Calculated properties

Compound & Symmetry & System & Functional & Remark & Result \\
\hline
one F atom replacing one O atom in amorphous Ga-Zn oxide (Ga:Zn atomic ratio 5:1) & - & O site originally coordinated by three Ga atoms at 1.82, 1.84 and 1.95 Å & r2SCAN & a learned potential made the glass; not checked against measurements; one site in one model; may include the glass's own relaxation; the ion has left its site, so it's more like an interstitial near a neutral vacancy & Ec − ε(-/+) -0.12 eV \\
nonpolar o-phase (Pbcn) Hf0.5Zr0.5O2 (111) film with 5 layers of metal ions and vacuum on both sides & - & hkl relative to a 4.9 Å × 5.7 Å × 5.2 Å cell, alternating Hf and Zr cation planes, each surface covered with 2 H2O per 48 Å² cell & r2SCAN on r2SCAN+rVV10 geometries & the same calculation in r2SCAN+rVV10 missed its lab check & surface energy σ (mean of both faces, relative to the crystal and free H2O at 0 K) 0.24 J/m²; average adsorption energy E_ads per H2O molecule, referenced to the clean slab (negative if favourable) -1.759 eV \\
reaction Rh(C2H4)2(acac)(g) + 43/2 O3(g) → Rh(s) + 7 CO2(g) + 2 CO(g) + 43/2 O2(g) + 15/2 H2O(g) & - & acac: acetylacetonate & r2SCAN+rVV10//rev-vdW-DF2 & this method missed its lab check, putting depositions too far uphill & electronic reaction energy ΔEr -80.94 eV; reaction Gibbs energy at 200 °C with all gaseous species at partial pressures of 1 bar -91.52 eV; reaction Gibbs energy at 300 °C with all gaseous species at partial pressures of 1 bar -93.77 eV; reaction Gibbs energy at 400 °C with all gaseous species at partial pressures of 1 bar -95.96 eV \\
Ge & Fd-3m & Frank partial of vacancy type, Burgers vector 1/3⟨111⟩, line along ⟨110⟩, fault plane (111), core structure: 5/7 ring, with every atom fourfold, dipole array with cores 17 Å apart & dielectric-dependent r2SCAN hybrid on r2SCAN geometries & not checked against measurements; the cell has little or no gap, so it may not be converged; an electronic state is unsure & E_core + Eel + ESF per unit length of dislocation 1.013 eV/Å \\
free-standing HfO2 slab (parent phase: polar orthorhombic Pca21, orientation: (111), cation layers: 5) & - & polar c axis, 1×2 supercell, 3 F⁻ adsorbed on the positive surface and as many O replaced by F on the negative surface per 90 Å² cell & r2SCAN+rVV10 & not checked against measurements; the k-mesh can miss a band edge & IP of the P+ surface 7.07 eV; ionization energy of the negative polar surface 6.35 eV; depth of the conduction band minimum below the vacuum level of the positive polar face 2.80 eV; χ (P⁻ surface) 2.08 eV; theoretical electronic band gap (counting any surface states) 4.27 eV \\
InGaZnO4 with an amorphous structure & - & O atom (neighbours Ga at 1.96 Å (which has 4 O), In at 2.12 Å (5 O), Zn at 2.16 Å (4 O), In at 2.23 Å (5 O); 2.07 Å from the defect) at an O vacancy holding one H (charge -1; as H on metal; the missing O was bonded to 1 In, 2 Ga and 1 Zn; nearest metals Ga at 1.8 Å, Ga at 2.1 Å, In at 2.3 Å, Zn at 2.4 Å and In at 3.7 Å) & HSE06 on r2SCAN geometries & such values missed their lab check; a learned potential made the glass; metals trap two of the electrons, and in HSE06 such forms are almost never as stable as charge +1 & NQCC C_Q for ¹⁷O -2.63 MHz; quadrupolar asymmetry parameter ηQ 0.71 \\
β-Ga2O3 & - & As diffusing interstitially, path: the lowest for long-range travel along one line, charge +3 & PBEsol & not checked against measurements & diffusion energy barrier 0.57 eV \\
amorphous SiO2 with 4.1 OH per nm², carrying the product of O-H* + Mo(C6H6)2 → O-Mo(C6H6)(C6H6·H)* & - & reaction Mo(C6H6)(C6H6·H)* + H2 → Mo(C6H6·H)(H2)* + C6H6 (with further changes of bonds, with the co-reactant's H-H bond parted), 1.45 nm² cell, gas at 10 Pa & transition-state theory on rev-vdW-DF2//r2SCAN+rVV10 & not checked against measurements; a lower path may exist; from a constrained structure, not a true saddle; one patch of a glass that a learned potential made; other bonds change too; the precursor's own reaction is doubtful; the slab has a lower form; with estimated vibrations & log10 of the net turnover frequency in s⁻¹ at 150 °C, neglecting competing reactions -10.8; log10 of the net turnover frequency in s⁻¹ at 250 °C, neglecting competing reactions -8.0; log10 of the net turnover frequency in s⁻¹ at 350 °C, neglecting competing reactions -6.2; log10 of the net turnover frequency in s⁻¹ at 450 °C, neglecting competing reactions -4.8 \\
graphite (0001) & - & one impact of a neutral 5 eV Ar atom, polar angle of incidence 45°, impact parameters of 1.42 Å and 0.43 Å with respect to two first-layer C atoms, surface temperature 0 K, depth counted downward from the top host atom & r2SCAN molecular dynamics & the total energy wasn't well conserved; one trajectory, not a mean & slab kinetic energy at 1.3 fs 0.00 eV; slab kinetic energy at 15.6 fs 0.01 eV; slab kinetic energy at 28.6 fs 0.08 eV; slab kinetic energy at 44.2 fs 0.58 eV; slab kinetic energy at 62.4 fs 0.94 eV; slab kinetic energy at 80.6 fs 0.99 eV \\
otherwise clean Si(001)-2×1 with one Ga atom in the nearest like top site not bonded to the site & - & reaction H* + H* → H2(g) (recombinative desorption) at neighbouring atoms of two dimers in one row (Si-H and Si-H), 2.36 nm² slab cell & HSE06-D3(BJ)//r2SCAN+rVV10 & not checked against measurements; a bare dimer is flat rather than buckled in some state; includes a rearrangement after desorption & energy needed to release the adsorbed product into the gas phase -0.23 eV \\
polar orthorhombic (Pca21) HfO2 with Sc on 3.12% of the cation sites and Nb on 3.12% of the cation sites & - & stress-free, one quasi-random Hf30ScNbO64 cell, single domain, axis 1 the long one and 3 along the polarization as counted from fluorite & r2SCAN & not checked against measurements & e33 -1.28 C/m2; e31 -1.97 C/m2; e32 -1.51 C/m2; e15 -0.32 C/m2; e24 0.64 C/m2 \\
clean Co(0001) surface & - & reaction MoCl5 → MoCl4* + Cl* at a full inhibitor layer of acetylacetone (enol) (bound by Hacac → C5H7O2* + ½ H2; 2.7 per nm²), surface cell area 1.47 nm², p = 10 Pa & transition-state theory on optB88-vdW//r2SCAN+rVV10 & not checked against measurements; a product has no bond to the surface, and might desorb; each molecule is taken to wait as the bound ion; from a constrained structure, not a true saddle; the top may be a constrained point on the way into the layer; with estimated vibrations & log10 of the reverse rate constant in s⁻¹ at 400 °C 10.5 \\
SiOCH(CH3)2 adsorbed on Si-terminated C49-TiSi2(021) (axes a < c < b) & - & - & optB88-vdW//rev-vdW-DF2 & the same calculation in rev-vdW-DF2 missed its lab check & E_form using CH4, H2O, SiH4 and H2 gases as references 0.52 eV \\
gas-phase DEA reaction C2F3Cl + e⁻ → C2F3 + Cl⁻ & - & parent molecule: chlorotrifluoroethylene & ωB97M-V//ωB97X-D3(BJ) & not checked against measurements & minimum energy thermochemically required for the reaction at 0 K 0.64 eV \\
appearance of F⁺ from gaseous RhF(NH2) under electron impact (co-products: Rh(NH2) + 2 e⁻) & - & - & PBE0-D3(BJ)//ωB97X-D3(BJ) & not checked against measurements; a ground state's spin is unsure & minimum energy thermochemically required for the reaction at 0 K 21.64 eV \\
amorphous HfF4 model & - & ligand transfer F* + Al(CH3)3 → CH3* + AlF(CH3)2, which hands CH3 to a top Hf atom (originally bonded to 6 F), lateral cell area of 1.39 nm² & RPBE//r2SCAN+rVV10 & not checked against measurements; one site of one small amorphous model & adsorption energy before reaction (negative if bound) -0.32 eV; overall reaction energy, separated reactants to separated products 0.15 eV; E(adsorbed products) − E(separated reactants) -0.50 eV; energy of the desorbed gaseous product relative to its adsorbed state 0.64 eV \\